Simulation summary

Within GFN1-xTB (tight binding), monoclinic zirconium trisulfide (P2_1/m, No. 11) (-2% biaxial strain in the (001) plane) (remark: doubtful: it relaxed to a cell whose proportions differ from the given one's by over 8%) is found to have an energy relative to the unstrained cell of 5.841 meV/atom and a mean in-plane stress, positive in tension of -2.580 GPa. tetragonal ordered InP0.5As0.25Sb0.25 (P-4m2, No. 115) was studied in GFN1-xTB (tight binding), where its volume equals 28.7 Å³/atom. rhombohedral Nb5C2N3 (R-3m, No. 166) was studied in r2SCAN meta-GGA (remark: doubtful), where its density of states within about 0.2 eV of the Fermi level equals 0.391 states/eV per atom. A 2D sheet of SnBiSbSe4 was studied in GGA-PBEsol (remark: doubtful), where its ionization energy equals 5.44 eV. Within GGA-PBE, tetragonal Si2CGe (P-4m2, No. 115) is found to have a density of states within about 0.2 eV of the Fermi level of 0.218 states/eV per atom and a mean Fermi velocity of 5.088 10⁵ m/s. tetragonal SrSe2 (I4/mcm, No. 140) (on the lattice of SrS2) was studied in GGA-PBEsol, where its calculated smallest direct gap equals 1.257 eV. monoclinic TlTi5Se8 (C2/m, No. 12) (at 3 GPa) was studied in GGA-PBE, where its longest distance from Tl to its first shell of neighbours equals 3.518 Å and its change in volume equals -5.012 %. monoclinic Fe2CoNiB4 (Pm, No. 6) was studied in GGA-PBEsol, where its shortest distance from Co to its first shell of neighbours equals 2.087 Å and its longest distance from Co to its first shell of neighbours equals 2.128 Å. tetragonal Sr2ZrRuO6 (I4/m, No. 87) was studied in TPSS (remark: doubtful: it includes the strain energy of another functional's geometry), where its formation energy equals -2.61 eV/atom. trigonal BaEuSi4 (P-3m1, No. 164) was studied in PET-OMat-S (machine-learned potential), where its bulk modulus equals 55 GPa. Within rev-vdW-DF2, rhombohedral CdPbSSe (R3m, No. 160) (+2% biaxial strain in the (10-10) plane) is found to have a volume of 26.0 Å³/atom. Within HSE06@PBE, trigonal ordered InSe0.25S0.75 (P3m1, No. 156) is found to have a calculated smallest direct gap of 1.352 eV.